Calculated properties

| crystal | symmetry | functional | remark | mixing energy relative to LaN and YN in the Fm-3m structure [meV/atom] |
|---|---|---|---|---|
| LaY3N4 | Pm-3m | optB88-vdW | doubtful: it includes the strain energy of another functional's geometry | 81.96 |